Formula	Method	Remark	Result
monoclinic Y2Si2O7 (110) with a cubic CaF2 (111) overlayer	r2SCAN+rVV10	-	ideal work of separation 1.21 J/m²; minimum distance across the interface d_min 2.21 Å; interface dipole Δ -0.496 eV
cubic Ge (100) with an orthorhombic Bi2TeO5 (100) overlayer	r2SCAN+rVV10	-	minimum distance across the interface d_min 1.93 Å; interface dipole Δ -1.59 eV
cubic InP (110) with an orthorhombic Na2S5 (110) overlayer	r2SCAN+rVV10	-	ideal work of separation 0.611 J/m²; minimum distance across the interface d_min 2.14 Å; interface dipole Δ -0.937 eV
rhombohedral LaAlO3 (11-20) with a β′-TaRu (101) overlayer	r2SCAN+rVV10	-	minimum distance across the interface d_min 1.97 Å; interface dipole Δ 1.26 eV
cubic ScN (100) with a fcc Au (110) overlayer, coincidence cell 2	r2SCAN+rVV10	this method failed a lab check: work of separation	ideal work of separation 1.30 J/m²
Cr(110) on LiF(001) (rock salt structure)	r2SCAN+rVV10 with HSE06 band edges	-	electron barrier height 5.87 eV
Cu (110)–monolayer GaSe interface	r2SCAN+rVV10	-	unrelaxed W_sep 0.716 J/m²; interlayer distance 2.32 Å; WF of the contact 4.48 eV; vacuum level change (sheet-covered minus bare surface) -0.463 eV
tetragonal K2PtCl4 (111) with a cubic ZrN (100) overlayer	r2SCAN+rVV10	this method failed a lab check: work of separation	ideal work of separation 1.09 J/m²
monoclinic Cu2SiSe3 (010) with a tetragonal NbP (103) overlayer	r2SCAN+rVV10	this method failed a lab check: work of separation	ideal work of separation 0.954 J/m²
hexagonal La (0001) with a cubic BaNbO3 (111) overlayer	r2SCAN+rVV10	-	ideal work of separation 2.34 J/m²; minimum distance across the interface d_min 2.56 Å; contact potential difference Φ(BaNbO3) − Φ(La) 0.768 eV
Cmce Ba2PdF6(100) on Pm-3m RbCaF3(100)	r2SCAN+rVV10 with HSE06 band edges	-	E_v(Ba2PdF6) - E_v(RbCaF3) 1.77 eV; E_c(Ba2PdF6) - E_c(RbCaF3) -2.92 eV
orthorhombic YAlO3 (100) with a hexagonal NbN (10-10) overlayer	r2SCAN+rVV10	this method failed a lab check: work of separation	ideal work of separation 1.28 J/m²